Calculated properties

regular O atom (as a self-trapping site) near the interface of amorphous HfO2 on amorphous In3GaZn2O8, layer: amorphous In3GaZn2O8, distance from interface 2: 4.3 Å, bonded atoms: 3 In by HSE06 (remark: one site in one model; shallow levels aren't counted) → stable charge state q for any EF in the a-In3GaZn2O8 gap 0.00 e
Al substituting for In near the a-Al2O3/a-In3GaZn2O8 interface, layer: amorphous In3GaZn2O8, distance from interface 1: 3.1 Å, bonded atoms: 4 O by HSE06 (remark: one site in one model; shallow levels aren't counted; includes a wider rearrangement of the stack) → stable charge state q for any EF in the a-In3GaZn2O8 gap 0.00 e